{"formula": "SnZnO2", "sg": "P4mm", "xc": "r²SCAN+D3(BJ)", "me* [m0]": 0.53}